AlWO4 in C2/m, holes; r2SCAN+U + spin-orbit coupling (remark: The holes are so heavy that they may hop rather than move in bands, which the calculation assumes); Seebeck coefficient S at T = 300 K and doping concentration 1e+18 cm⁻³: 816 μV K⁻¹; Seebeck coefficient S at T = 300 K and doping concentration 1e+19 cm⁻³: 618 μV K⁻¹; Seebeck coefficient S at T = 300 K and doping concentration 1e+20 cm⁻³: 419 μV K⁻¹; Seebeck coefficient S at T = 300 K and doping concentration 1e+21 cm⁻³: 218 μV K⁻¹
melilite-type Ho2Be2SiO7, at 600 K; r2SCAN; frequency ω at which the normalized cumulative κL of 100 nm grains reaches 50%: 73 1/cm; frequency ω at which the normalized cumulative κL of 100 nm grains reaches 90%: 446 1/cm
MgZn2F6 in P-31m, at 300 K; r2SCAN; frequency ω at which the normalized cumulative κL of 100 nm grains reaches 50%: 90 1/cm; frequency ω at which the normalized cumulative κL of 100 nm grains reaches 90%: 283 1/cm
Cu2ZnSiTe2Se2 in Fmm2; HSE06 + spin-orbit coupling; undoped thermopower at 600 K with ∇T along a: 8 μV K⁻¹; undoped thermopower at 900 K with ∇T along a: -17 μV K⁻¹; b-axis Seebeck coefficient αb (undoped, T = 600 K): -668 μV K⁻¹; b-axis Seebeck coefficient αb (undoped, T = 900 K): -479 μV K⁻¹; c-axis Seebeck coefficient αc (undoped, T = 600 K): -286 μV K⁻¹; c-axis Seebeck coefficient αc (undoped, T = 900 K): -257 μV K⁻¹